DFT results

Q: What does HSE06 hybrid DFT give for monoclinic LiBe(SO4)F (Cc, No. 9)?
A: The calculated energy band gap is 8.77 eV.

Q: What does DFT (PBE) give for orthorhombic WB6 (C2221, No. 20)?
A: The density is 7.51 g/cm3, the atomization energy per atom is 6.63 eV atom⁻¹ and the electronic density of states at the Fermi level N(E_F) is 0.02 per eV per atom.

Q: What does PBE0 give for orthorhombic aluminum oxide hydroxide (Pmn21, No. 31)?
A: The ΔE_f is -2.37 eV atom⁻¹.
In experiments on AlO(OH) (boehmite, Cmcm), the formation enthalpy is -990.4 kJ/mol, or -2.566 eV/atom (298.15 K).

Q: What does HSE06 hybrid DFT give for rhombohedral Rb2Zn2W3O12 (R3, No. 146)?
A: The calculated energy band gap is 5.76 eV.

Task: estimate the r2SCAN+rVV10 result for orthorhombic Li2BeO2 (Amm2, No. 38).
Answer: volume 8.8 Å3/atom

Q: What does an optimally tuned hybrid (PBE-based) give for trigonal lithium zirconium nitride (P-3m1, No. 164)?
A: The tuned fraction of short-range exact exchange is 16.8 % and the ⟨r²⟩ − ⟨r⟩² of the Wannier function used for tuning is 1.82 Å².

Q: What does r2SCAN meta-GGA give for monoclinic CuHgO2 (P21/c, No. 14)?
A: The total magnetic moment per atom is 0.00 μB/atom.

Task: estimate the DFT (PBEsol) result for triclinic RbBa2Nb3O10 (P1, No. 1).
Answer: volume 14.4 Å3/atom

Task: estimate the r2SCAN meta-GGA result for EuB2O4 (Fdd2).
Answer: elastic shear modulus 34 GPa and Young modulus 89 GPa

Q: What does r2SCAN meta-GGA give for hexagonal Ru3Ir (P63/mmc, No. 194)?
A: The volume is 13.7 Å3/atom.

Q: What does DFT (PBE) give for TiAl3-type Pd3In (I4/mmm)?
A: The density is 10.95 g/cm3, the ΔE vs. competing phases is 7 meV per atom, the atomization energy per atom is 3.81 eV atom⁻¹ and the electronic density of states at the Fermi level N(E_F) is 0.39 per eV per atom.

Q: What does DFT (PBE) give for ErNi2B2 (C2/c)?
A: The incompressibility is 166 GPa.